Calculated properties

diamond cubic Si (space group Fd-3m), interstitial vanadium (V, which isn't a vacancy), charge 0, spin 5/2, about Td symmetry, nucleus: Si with 4 Si at 2.31 to 2.35 Å, 4.8 Å from the atom with the most spin, mean of 4 alike by r2SCAN on HSE06 geometries (remark: the ground state is unsure) → net spin within the atom's Voronoi cell 0.017 electrons